| crystal | space group | method | result |
|---|---|---|---|
| TiNbRh2 | P4/mmm | r2SCAN meta-GGA | bulk modulus 222 GPa |
| Hf2PtAg3 | #99 | r2SCAN meta-GGA | mean Bader charge (Hf) 1.71 e; mean Bader charge (Pt) -1.41 e; mean Bader charge (Ag) -0.67 e |